| formula | system | method | remark | result |
|---|---|---|---|---|
| the Σ49 (9-14)[11-2] symmetric tilt grain boundary in bcc W | - | DFT (r2SCAN) | not checked against measurements | work of separation, W_sep 5.04 J m-2 |
| (411) TB in C11b WSi₂ | - | DFT (r2SCAN) | not checked against measurements; the cut leaves faces that lie above the crystal's plain ones | work of separation, W_sep 3.73 J m-2 |
| the Σ5 (670)/(9-20)[001] asymmetric tilt grain boundary in fcc Cu | - | DFT (r2SCAN) | not checked against measurements | work of separation, W_sep 2.76 J m-2 |
| (11-24)[1-100] symmetric tilt grain boundary in AlB2-type TiB2 | - | RPBE | not checked against measurements; a lower structure may exist; the cut leaves faces that lie above the crystal's plain ones | work of separation, W_sep 4.39 J m-2 |
| Σ51 (117)[1-10] symmetric tilt grain boundary in fluorite CoSi2 | - | DFT (r2SCAN) | not checked against measurements; may include another fault beside the boundary; a lower structure may exist; may depend on the cell's size | work of separation, W_sep 3.58 J m-2 |
| Σ3 (112)[1-10] symmetric tilt grain boundary in rock-salt TiN | - | DFT (r2SCAN) | not checked against measurements | work of separation, W_sep 3.28 J m-2 |
| Ru(0001)/F/Ru(0001) sandwich (hcp Ru, 12.3 F atoms per nm²) | listed from the bottom up, close-packed rows parallel | DFT (r2SCAN) | this method missed its lab check; an idealized interface | lowest work of separation over all cuts 1.54 J m-2 |
| bcc Nb Σ3[1-10](22-1)/(001) ATGB | - | DFT (r2SCAN) | not checked against measurements | work of separation, W_sep 4.15 J m-2 |
| the Σ83 (119)[1-10] symmetric tilt grain boundary in rock-salt TaC | - | RPBE | not checked against measurements | work of separation, W_sep 1.68 J m-2 |
| the Σ7 (21-30)[0001] symmetric tilt grain boundary in hcp Re | - | DFT-PBEsol | not checked against measurements; the work of separation may be too high; may not be converged; the cut leaves faces that lie above the crystal's plain ones | work of separation, W_sep 5.84 J m-2 |
| (20-25) twin boundary in WC-type TaN | - | DFT (r2SCAN) | not checked against measurements | work of separation, W_sep 4.80 J m-2 |
| the fcc Rh(111) / 12.4 S atoms per nm² / fcc Rh(111) junction | listed from the bottom up, close-packed rows parallel, the two leads twinned | DFT (r2SCAN) | this method missed its lab check; an idealized interface; the parted faces rebuild; it has moments that may be an artifact; a lower structure may exist | lowest work of separation over all cuts 0.81 J m-2 |